First-principles data

r²SCAN+rVV10//rev-vdW-DF2 predicts that the reaction Cu(iPr-amd)* + O* → Cu(CH3CH(CH3)NC(CH3)NC(CH3)CH3)* + OH* on Cu(111) (iPr-amd: N,N'-diisopropylacetamidinate) (remark: the same calculation in rev-vdW-DF2 missed its lab check) has a reaction barrier referenced to the separately adsorbed reactants of 0.88 eV.

optB88-vdW//rev-vdW-DF2 predicts that *CHCHCHCC + *O → *CCHCHCC + *OH on Ru(101̄1) (remark: the same calculation in rev-vdW-DF2 missed its lab check) has a reaction barrier referenced to the separately adsorbed reactants of 1.22 eV.

rev-vdW-DF2 predicts that the reaction Nb(N(CH3)2)* + H* → Nb* + HN(CH3)2* on Si-terminated NbSi2(10-12) (remark: this method missed its lab check) has a reaction barrier referenced to the separately adsorbed reactants of 1.81 eV.

RPBE//rev-vdW-DF2 predicts that *CH₂CHCCH₂ + *O → *CH₂CHCCH + *OH on Ir(211) (remark: a much lower path may exist) has a reaction barrier referenced to the separately adsorbed reactants of 2.15 eV.

rev-vdW-DF2 predicts that the reaction Rh(hfac)* + O* → Rh* + CF3C(O)2CHC(CF3)O* on Rh(111) (hfac: hexafluoroacetylacetonate) (remark: this method missed its lab check; the saddle is only one stage's, and another may be higher; DFT didn't follow the whole path) has a reaction barrier referenced to the separately adsorbed reactants of 1.49 eV.

r²SCAN+rVV10//rev-vdW-DF2 gives the reaction MoCp(CO)2(NO)* + H* → Mo(CO)2(NO)* + CpH* on Mo(110) precovered with 11.4 H per nm² (1.75 nm² cell) (remark: the same calculation in rev-vdW-DF2 missed its lab check on clean surfaces' barriers; an adsorbed state may be short-lived; only an estimate, as no saddle converged) a reaction barrier referenced to the separately adsorbed reactants of 5.67 eV.

RPBE//rev-vdW-DF2 predicts that the surface reaction AlH(CH₃)₂* + TiF₄* → AlH(CH₃)₂F* + TiF₃* on the Al-terminated γ-TiAl(110) surface has a reaction barrier referenced to the separately adsorbed reactants of 0.63 eV.